Calculated properties

A Ga atom (bonded to 4 O; 2.34 Å from the defect) at an O vacancy (charge +2; the missing O was bonded to 3 Ga; nearest metals Ga at 2.0 Å, Ga at 2.2 Å, Ga at 2.3 Å, Ga at 3.2 Å and In at 3.5 Å) in amorphous In-Ga mixed oxide with a molar In-to-Ga ratio of 1:1 was studied in HSE06 on r²SCAN geometries (remark: such values missed their lab check; a learned potential made the glass), where its ⁷¹Ga QCC (C_Q) equals 29.3 MHz.
Within HSE06, a calcium atom occupying a gallium lattice site (Ca_Ga) in monoclinic Ga2O3 (charge +1, spin 1, on the Ga site with 6 O at a mean 2.00 Å, about C1 symmetry, nucleus: Ga with 4 O at 1.81 to 1.88 Å, 3.59 Å from the atom with the most spin) (remark: the sign means little, as η is near 1) is found to have a ⁶⁹Ga quadrupolar coupling constant C_Q of -32.2 MHz and an EFG asymmetry parameter η of 0.91.
Dissolved Ta in Mo3Al (#223) (rich limits set by the pure elements or spontaneous vacancies, ignoring other compounds) was studied in RPBE on r²SCAN geometries (remark: the same calculation in r2SCAN missed its lab check; this route is in doubt), where its Mo-rich equilibrium activation enthalpy of diffusion via V_Mo, with its most stable site as the zero of energy equals 6.35 eV and its equilibrium activation energy Q for diffusion via Mo vacancies in the Al-rich limit, measured from its lowest-energy site equals 6.04 eV.
Within r²SCAN-D4/SMD//B3LYP-D4, the aqueous-phase H2O2 oxidation of the SiH2(SiH3)-SiH3 cluster model of Si at its Si-Si bond (1 further explicit water, etchant at 1 mol/L, an alternative to the lowest path found, one-step oxidation) (remark: this method missed its lab check) is found to have a maximum Gibbs energy rise from the reactants or any minimum to a later transition state at 25 °C of 118.7 kJ/mol.
The reaction YCl3(CH3CN)2* + 3 H* (on O) → Y vacancy holding 3 H + YCl3(CH3CN)2(g) at a top Y atom (originally bonded to 5 O) on Y2O3 (bixbyite), (111) surface, no adsorbates (1.94 nm² cell) was studied in RPBE//r²SCAN+rVV10 (remark: not checked against measurements; a state may be metastable), where its desorption energy (E_des) of the etch product equals 2.93 eV.
the aqueous oxidation of the Si-H bond of Si-H on the dimer of a nine-atom cage cut from Si(100) and capped with H (a cluster model of silicon) by H2O2 with NH3 (3 further explicit waters, etchant at 1 mol/L, its parts already together, multistep oxidation) was studied in LC-ωPBE-D3(BJ)/SMD//B3LYP-D4 (remark: this method missed its lab check), where its Gibbs free energy of the reactant complex relative to the separated reactants at 25 °C equals 26.6 kJ/mol, its relative Gibbs energy of TS1 (Si-O formation, 25 °C, separated reactants taken as zero) equals 71.2 kJ/mol, its free energy of the adduct intermediate relative to the isolated reactants at 25 °C equals 63.4 kJ/mol, its Gibbs free energy of TS2 (H–O bond formation, Si–H and O–O bond cleavage) relative to the separated reactants at 25 °C equals 141.2 kJ/mol and its relative Gibbs energy of the post-reaction complex (25 °C, separated reactants as zero) equals -380.4 kJ/mol.
Si2H6 on hydroxylated monoclinic HfO2(001) with 7.6 bridging OH per nm² (coverage 0.95 per nm², intact) was studied in r²SCAN+rVV10 (remark: some Bader basins are ill defined), where its net Bader charge of the adsorbate equals 0.02 e.
the transition state of the gas-phase ligand exchange MoH(O)2Cl + SiH4 → MoH2(O)2 + SiH3Cl (singlet path) was studied in ωB97X-D3(BJ), where its absolute value of the imaginary frequency equals 285 cm-1, its bond length d_Mo–Si of the additional bond between the two reacting species equals 3.04 angstrom, its Mo-Si MBO (additional reactant–reactant bond) equals 0.25 and its Σq_Hirshfeld (atoms of reactant 1) equals -0.04 e.